Computed values

r2SCAN predicts that the (001) surface of MnNiGe (Pnma) (3.5 Å film) has a calculated band gap of 0.0 eV. WC predicts that the Zr6Ru5Pd(001) surface (Immm) (20.7 Å film) has a calculated band gap of 0.0 eV. HSE06+D3 gives a sheet of BiSb5SeTe8 (Cm) (1 layer) a calculated band gap of 1.1 eV. HSE06 gives the MgCo5Ga4(110) surface (P4/mmm) (4.1 Å film) a calculated band gap of 0.0 eV. HSE06 gives the Ba2SrPd(010) surface (Immm) (6.1 Å film) a calculated band gap of 0.0 eV. HISS predicts that an isolated sheet of silicon monotelluride (SiTe) (R-3m) (3 layers) has a calculated band gap of 0.0 eV. Experimentally, bulk SiTe (amorphous) has an optical gap of 1.24 eV (mobility edge to mobility edge transition, pump-probe reflectivity). HISS gives the ordered Cd0.5Hg0.5S0.25Te0.75(010) surface (Cm) (11.2 Å film) a calculated band gap of 1.7 eV. PBEsol predicts that C11b Ti2Pd has a calculated band gap of 0.0 eV. r2SCAN+D3(BJ)-ATM gives the (110) surface of MgY2Sc (P4mm) (7.4 Å film) a calculated band gap of 0.0 eV. LDA predicts that the Ge2Si(101) surface (I4_1/amd) (11.6 Å film, hydrogen-capped) has a calculated band gap of 0.9 eV. evGW@r2SCAN predicts that Ca2MgAsSb (Cmc21) has a calculated band gap of 2.2 eV. HSE06 gives the (100) face of titanium orthosilicate (TiSiO4) (P-42_1m) (10.9 Å film) a calculated band gap of 3.6 eV.